Hf on the Si site near the interface of HfO₂ on Si(001), 1.3 Å into the Si from interface 2, the lower (001) face of Si against HfO2, at a site bonded to 4 Si / HSE06 hybrid DFT (remark: one site in one model; its depth differs with its charge; this method missed its lab check) / isotropic Hf-177 hyperfine coupling of the atom with the most spin (charge state +1) 83.0 MHz